Simulation summary

HSE06+D3(BJ) gives mercury gallium aluminum telluride (HgGaAlTe4) [C2] a theoretical VBM–CBM gap of 1.88 eV.